Computed values

NiFe (R-3m), (11-20) surface, 7.4 Å film / PBEsol / net magnetization 1.71 Bohr magnetons per atom
β-SrSi2 (I41/amd), (100) surface, 4.4 Å film / r²SCAN / theoretical E_g 0.00 eV [experiment: bulk SrSi2 (SrSi2 type, P4332): band gap = 0.04 eV (thermal gap from carrier density at 180-300 K, Hall carrier density)]
ordered InP0.2As0.8 (11-20) surface (R3m), d_slab = 8.6 Å / WC / theoretical minimum direct band gap 1.018 eV
Co (cobalt), (001)-oriented slab, thickness of about 10 Å, with substitution of the outermost Co by Cu / PBEsol / work function 4.72 eV
bcc iron (110) surface, d_slab = 3.9 Å / PBEsol / work function 4.95 eV [experiment: work function = 5 eV (single crystal, (110) face)]
SnPtSSe3 (P3m1) / vdW-DF-cx / density of states within about 0.4 eV of the Fermi energy 0.179 states/eV per atom
KHg2 (Imma), La substituting for K, 1 in 8 / PBEsol / density of states within about 0.4 eV of the Fermi energy 0.562 states/eV per atom
AgAuS (Cmcm), (100) surface, 8.9 Å film / PBEsol / surface formation energy 0.09 J m⁻²
Bi2O2Te (bismuth oxytelluride) (I4/mmm), (101) surface plane, d_slab = 11.4 Å / PBE / ionization potential 4.13 eV
ordered SnS0.5Se0.5 (R-3m), neutral Sn monovacancy (V(Sn)), supercell size: 28 atoms, reference: pure elements / PBEsol (remark: doubtful) / formation energy 0.88 eV
BiSbSTe2 (R3m), freestanding sheet, N = 3 layers / PET-OMat-S+D3(BJ) (machine-learned potential) / energy of cleavage 0.36 J m⁻²
Zr2TiSe6 (C2/m), Zr-site Ta (Ta(Zr)), sublattice concentration 1/6 / rev-vdW-DF2 / energy of substitution 1.71 eV
PtS2 (platinum disulfide), Pt-site Al (Al(Pt)) in a sheet, 25% Al doping / PBE / work function 6.44 eV
Heusler TiFe2Sn (Fm-3m), Fe-site Co (Co(Fe)), 25% Co doping / PBEsol / density of states within about 0.4 eV of the Fermi energy 0.518 states/eV per atom / total spin moment m_s of the cell 0.984 μ_B / highest spin magnetic moment among all atomic sites 0.704 μ_B
CsCl-type LiHg (110) surface (Pm-3m), d_slab = 6.9 Å / WC / density of states within about 0.2 eV of the Fermi energy 0.349 states/eV per atom
HfTaNbC3 (P3m1), neutral Ta monovacancy (V(Ta)), supercell size: 24 atoms, reference: pure elements / rev-vdW-DF2 (remark: doubtful: it includes the strain energy of another functional's geometry) / formation energy 6.00 eV
PtFeCoNi5 (Immm) / PBEsol / avg. distance from Co to its 12 NNs 2.510 angstrom
ScBN2 (C2/m) / PBE / lattice parameter a 11.21 angstrom / lattice constant b 2.702 angstrom / cell length c 5.508 angstrom / D_calc 3.701 g/cm³ / average nearest-neighbour interatomic distance 1.654 angstrom / lattice angle β of the conventional cell 115.7 degrees
LiAg2Cd, (110) film, about 9 Å thick, with Zn for the outermost Cd / PBEsol / work function 3.74 eV
ordered Zr0.5Ti0.5Si2 (010) surface (Amm2), d_slab = 9.0 Å / PBEsol / work function 4.44 eV
HfMoN2 (P3m1) / PBEsol / lattice parameter a 2.975 angstrom / cell length c 5.500 angstrom
beta-Sn3N4 (P63/m), (0001) surface, 6.9 Å film / PBE / surface formation energy 1.19 J m⁻²
CaV2O6 (C2/m), (110) surface, 13.8 Å film / r²SCAN (remark: doubtful: it includes the strain energy of another functional's geometry) / surface formation energy 0.58 J m⁻²
ordered In0.5Ga0.5Se0.5Te0.5, neutral antisite Te on the Se sublattice (Te(Se)) in a sheet, supercell of 36 atoms / PBE / thickness excluding van der Waals radii 5.481 angstrom / mean radial shift ⟨Δr⟩ of the defect's first neighbours (negative if inward) 0.036 angstrom / largest displacement magnitude among host-lattice atoms 0.055 angstrom